Computed values

Within r2SCAN, the (312) face of Mn₂FeRh₄Sb (manganese iron rhodium antimonide) [I4/mmm, no. 139] is found to have a surface energy of 1.79 J/m2. Within r2SCAN, the (13-41) face of Ba₄Ag₃Si₂₀ (barium silver silicide) [R3c, no. 161] is found to have a surface energy of 0.92 J/m2.